Calculated properties

Task: estimate the HSE06 result for a C substitutional on O next to a F substitutional on O in HfO2 (hafnia) (space group Pca2_1, no. 29) (charge +2, spin 1/2, on the O site with 3 Hf at a mean 2.10 Å and the O site with 3 Hf at a mean 2.10 Å, about C1 symmetry, nucleus: Hf with 7 O at 2.04 to 2.21 Å and 1 C at 2.85 Å, 2.85 Å from the atom with the most spin) (remark: the electron may be partly the host's own; the isotropic part lacks core polarization).
Answer: Hf-177 isotropic HFCC 6.94 MHz and ¹⁷⁷Hf anisotropic hyperfine parameter b (A∥ = a + 2b) 1.17 MHz

Task: estimate the r2SCAN on r2SCAN+rVV10 geometries result for reacted SiHCl3 (split into Cl3Si (on Pt) and H (on Pt)) on bare Pt(111) (coverage 0.94 per nm²) (remark: other products may be lower).
Answer: work function after adsorption 5.74 eV

Task: estimate the DD-PBE0 on HSE06 geometries result for a F substitutional on O next to a missing O atom in θ-aluminum oxide (space group C2/m, no. 12) (charge 0, spin 1/2, on the O site with 3 Al at a mean 1.83 Å and the O site with 3 Al at a mean 1.79 Å, about C1 symmetry, nucleus: Al with 5 O at 1.88 to 2.04 Å, 2.84 Å from the atom with the most spin) (remark: the isotropic part lacks core polarization).
Answer: ²⁷Al isotropic hyperfine coupling constant 575 MHz and ²⁷Al anisotropic hyperfine constant b (A∥ = a + 2b) 21.6 MHz

Task: estimate the binary-encounter-Bethe (BEB) theory on G0W0 levels//ωB97X-D3(BJ) result for gaseous ZnCl(NEt2) (name: chloro(diethylamido)zinc) (remark: not checked against measurements).
Answer: total electron-impact ionization cross section Q_ion(10 eV) 0.306 Å², total electron-impact ionization cross section Q_ion(12 eV) 0.797 Å², total electron-impact ionization cross section Q_ion(15 eV) 2.83 Å², total electron-impact ionization cross section Q_ion(20 eV) 7.09 Å², total electron-impact ionization cross section Q_ion(30 eV) 13.4 Å² and total electron-impact ionization cross section Q_ion(50 eV) 18.7 Å²

Q: What does rev-vdW-DF2//r2SCAN+rVV10 give for the etch step (*O)SiF3 + HCl(g) + H2O(g) → *OH + H2O(g) + SiClF3(g) (HCl breaking the last Si-O back bond, with H2O as the proton's relay; once the site has reacted with 2 HF) on amorphous SiO2 slab with an areal density of 4.1 OH per nm² (at a site where one Si atom starts bonded to F at 1.56, F at 1.57, F at 1.57, O at 1.60 Å, 1.45 nm² cell) (remark: not checked against measurements; a proton is already shared or passed in the adsorbed state; one patch of a glass that a learned potential made; one site of one small amorphous model; the surface is metastable, as it has a lower form)?
A: The co-adsorption energy of both molecules before reaction (negative if bound) is -0.92 eV.

Task: estimate the B2GP-PLYP-D3(BJ)//ωB97X-D3(BJ) result for the gas-phase dissociative ionization e⁻ + SbH(iPr)2 → SbH(iPr) + iPr⁺ + 2 e⁻ (remark: not checked against measurements).
Answer: 0 K thermochemical threshold energy 9.49 eV

Task: estimate the r2SCAN with half a core hole result for an O atom (neighbours Zn at 2.00 Å (which has 4 O), Zn at 2.08 Å (6 O), In at 2.11 Å (5 O), In at 2.16 Å (5 O); 2.46 Å from the defect) at an O vacancy (charge +2; the missing O was bonded to 2 In and 1 Zn; nearest metals In at 2.3 Å, Zn at 2.6 Å, Zn at 2.8 Å, In at 2.9 Å and Zn at 3.2 Å) in amorphous In-Ga-Zn oxide (In:Ga:Zn = 2:1:2) (remark: such values missed their lab check; a learned potential made the glass).
Answer: shift in the O K-edge absorption threshold with respect to the same atom without the defect -0.71 eV and ΔE_centroid (O K-edge XAS, relative to the same atom without the defect) -0.49 eV

Q: What does harmonic transition-state theory on RPBE//rev-vdW-DF2 give for the reaction SiH3Cl* → SiH2Cl* + H* on Si-terminated TaSi2(10-12) precovered with 6.5 I per nm² (1.53 nm² cell) (remark: the surface itself rearranges; an adsorbed state may be short-lived; the barrier may be far too high, as the path may not begin at the reactant's lowest pose; the layer rearranges into a higher form than its reference, and a lower one may exist; the search may have missed a lower arrangement of the layer; getting through the layer probably has a higher barrier)?
A: The log₁₀(k_−1/s⁻¹), reverse step, per site with θ = 1 for each reacting adsorbate, T = 300 °C is 12.7.

Task: estimate the PW6B95-D3(BJ)//ωB97X-D3(BJ) result for the reactant complex of the gas-phase reaction HfCp2Cl2 + Si(OSiH3)3 → HfCp2Cl + SiCl(OSiH3)3 (doublet; second reactant: a molecular model of an E′ centre, which is a threefold Si with an unpaired electron; surface modeled: silica) (remark: not checked against measurements; strong spin-orbit coupling is left out).
Answer: 298 K enthalpy referenced to the isolated reactants -54.3 kJ/mol

Task: estimate the PBE0-D3(BJ)/SMD//B3LYP-D4 result for the breaking of the Si-N bond by HF2⁻(aq) in SiN_x modeled as the cluster Si(NH2)2(OH)-NHSiH3 (6 further explicit waters, etchant at 1 mol/L, associative path) (remark: this method missed its lab check; probably overstates the barrier, as another protonated group would leave first; a lower path may exist; ωB97M-V's Si-N barriers are far below those from measured etch rates).
Answer: effective activation Gibbs energy at 25 °C (maximum rise above the lowest preceding minimum, reactants included) 58.4 kJ/mol and log₁₀(k_TST/s⁻¹) per bond (25 °C, [etchant] = 1 M) 2.6

Q: What does harmonic transition-state theory on RPBE//rev-vdW-DF2 give for the reaction MoO2(acac)2* → MoO2(acac)* + acac* on Mo(110) precovered with 1.1 acac per nm² (1.75 nm² cell, acac: acetylacetonate) (remark: the program warned about an electronic state; the barrier may be far too high, as the path may not begin at the reactant's lowest pose; the search may have missed a lower arrangement of the layer; may be too fast, as any rise to the separated fragments isn't counted)?
A: The log10 of the rate constant of the forward reaction in s⁻¹ at 200 °C is 9.1, the log10 of the rate constant of the forward reaction in s⁻¹ at 300 °C is 9.8 and the log10 of the rate constant of the forward reaction in s⁻¹ at 400 °C is 10.3.

Task: estimate the DD-PBE0 on HSE06 geometries result for Bi on Si's site next to a vacancy of Si in diamond cubic Si (space group Fd-3m) (charge 0, spin 1/2, about Cs symmetry, nucleus: Si with 3 Si at 2.34 to 2.35 Å and 1 Bi at 2.71 Å, 4.52 Å from the atom with the most spin, mean of 2 alike) (remark: the ground state is unsure; may be spin-contaminated).
Answer: spin-up minus spin-down electron count in the atom's Voronoi cell 0.075 electrons

Q: What does ωB97M-V//ωB97X-D3(BJ) give for the splitting of Co(CF3)(CO)3⁺ in vacuum into neutral Co(CF3)(CO)2 and the CO cation (remark: not checked against measurements; a ground state's spin is unsure)?
A: The D(0 K) is 7.40 eV.

Task: estimate the HISS result for an O vacancy with added F near the interface of amorphous Al2O3 on amorphous SiO2 (2.6 Å into the amorphous Al2O3 from interface 1) (remark: one site in one model; a nearby site is lower; a lower state of another sort isn't counted; a lower structure may be missing; not checked against measurements).
Answer: E_reaction (passivation, F2 reservoir) at E_F = E_midgap of amorphous Al2O3, negative for exothermic -5.88 eV and E_reaction (passivation by HF, −1/2 H2) at E_F = E_midgap of a-Al2O3, negative for exothermic -2.84 eV

Task: estimate the PBEsol on r2SCAN geometries result for Bi diffusion via vacancies in Al3Sc (scandium trialuminide) (space group Pm-3m, no. 221) (on Al's site, paired with a vacancy of Al, rich limits set by the pure elements or spontaneous vacancies, ignoring other compounds) (remark: the same calculation in r2SCAN missed its lab check; diffusion in real samples may be far faster).
Answer: activation energy for diffusion including vacancy formation in the aluminum-rich limit 2.16 eV and activation energy for diffusion including vacancy formation in the scandium-rich limit 1.53 eV

Q: What does HSE06 give for ZrO2 with the monoclinic P21/c structure and dual cation substitution by Y (6.25%) and Mo (3.12%) (stress-free, one quasi-random Zr29Y2MoO64 cell) (remark: not checked against measurements)?
A: The calculated band gap (counting any defect levels) is 3.33 eV.

Q: What does HSE06 ΔSCF on r2SCAN geometries give for an O atom (of a hydroxyl; neighbours Zn at 2.01 Å (which has 4 O), Zn at 2.05 Å (4 O), In at 2.42 Å (5 O); H at 0.997 Å; 1.0 Å from the defect) at an O vacancy holding two H (charge +2; as one H on metal and a hydroxyl; the missing O was bonded to 2 In and 2 Zn; nearest metals In at 2.1 Å, In at 2.2 Å, Zn at 2.6 Å, Zn at 3.1 Å and Zn at 3.2 Å) in amorphous InGaZnO_x (In/Ga/Zn molar ratio 2/1/3) (remark: a learned potential made the glass; without the cell's charged background, about 0.2 eV higher per unit of positive charge)?
A: The O 1s core-level binding energy shift relative to the O average in the defect-free film is 1.71 eV.

Q: What does PBE0-D3(BJ)/SMD//B3LYP-D4 give for the aqueous reaction CH3C(O)OOH + SiF(OH)(GeH3)2 → CH3COOH + SiF(OH)(GeH3)(OGeH3) (undissociated molecules at 1 mol/L in pure water, no explicit solvent) (remark: checked against only a few measurements)?
A: The ΔG_rxn at 25 °C is -454.7 kJ/mol.

Task: estimate the optB88-vdW//rev-vdW-DF2 result for the reaction Si3H8* + Cl* → SiH3SiH2SiH2* + HCl* on Si-terminated tetragonal MoSi2(112) precovered with 8.1 Cl per nm² (1.24 nm² cell) (remark: the same calculation in rev-vdW-DF2 missed its lab check on clean surfaces' barriers; the layer has a lower arrangement that the search missed; the barrier may be too high, as the path starts above the reactants' lowest state; the surface itself rearranges; the layer rearranges into a higher form than its reference, and a lower one may exist; may include a further rebuilding of the surface).
Answer: change in transition-state energy from the clean surface, with both energies relative to the gas 1.99 eV

Task: estimate the r²SCAN result for a freestanding 1.22-nm-thick (101)-oriented thin film of Al3Zr (zirconium trialuminide) (space group I4/mmm, no. 139) (D023 structure, 25 atomic layers, both faces Al-terminated and cut 0.49 Å above the next Al layer, 300 K, current along [1-1-1]) (remark: not checked against measurements).
Answer: ballistic conductance per unit width at E − E_F = -0.2 eV 4.54 G₀/nm, ballistic conductance per unit width at E − E_F = -0.1 eV 4.62 G₀/nm, ballistic conductance per unit width at E − E_F = +0.1 eV 4.00 G₀/nm and ballistic conductance per unit width at E − E_F = +0.2 eV 4.05 G₀/nm

Q: What does r2SCAN on HSE06 geometries give for a Zn substitutional on Sn in rutile tin dioxide (charge 0, spin 1, about C2v symmetry, nucleus: O with 2 Sn at 2.03 Å and 1 Zn at 2.08 Å, 2.92 Å from the atom with the most spin, mean of 2 alike) (remark: a lower, rearranged state exists; in a test radical the isotropic part was over 25% off the all-electron value)?
A: The isotropic ¹⁷O hyperfine constant A_iso is -3.62 MHz and the uniaxial hyperfine constant b of the oxygen-17 nucleus (A∥ = a + 2b) is -3.82 MHz.

Task: estimate the r²SCAN result for Fe diffusion via vacancies in Al3 Ru2 (space group I4/mmm, no. 139) (on Al's site, paired with a vacancy of Al, rich limits set by the pure elements or spontaneous vacancies, ignoring other compounds) (remark: this method missed its lab check; an upper bound; diffusion in real samples may be far faster).
Answer: activation energy for diffusion including vacancy formation in the ruthenium-rich limit 2.83 eV and activation energy for diffusion including vacancy formation in the aluminum-rich limit 4.11 eV

Q: What does RPBE//rev-vdW-DF2 give for the surface reaction HCOOH* → HCOO* + H* on the (111) face of iridium at an initial methylcyclopentadienyl (MeCp) coverage of 1.9 nm⁻² (1.61 nm² cell) (remark: not checked against measurements)?
A: The ΔE of reaction with adsorbates at infinite separation is -0.47 eV.

Q: What does PBEsol ΔSCF on r2SCAN+rVV10 geometries give for a C atom (in CH3; bonded to 3 H, and to C of the surface) of reacted InMe3 (split into CH3In (on C and Si), CH3 (on Si) and CH3 (on C)) on clean (11-20) surface of the 4H polytype of SiC (coverage 0.93 per nm²) (remark: its lab check passed, but had no case like this; other products may be lower)?
A: The C 1s core-level binding energy (CLBE, from the surface's pre-adsorption vacuum level, aligned to one measured peak) is 289.93 eV and the C 1s relative binding energy (substrate line set to zero) is 1.83 eV.